Simulation summary

## reduced-density amorphous InGaZnO₄ (ρ = 5.53 g cm⁻³), O atom (bonded to 2 In and 1 Ga at 1.87 to 2.10 Å), defect-free, quenched sample 4
r2SCAN with semicore states results
remark: such values missed their lab check; a learned potential made the glass
quadrupole coupling C_Q of ¹⁷O: 5.36 MHz